Calculated properties

We ran PET-OMat-S (machine-learned potential) on tetragonal HfSi3O8 in No. 115 (external pressure of 12 GPa) and found that its volume is 9.6 Å³ per atom.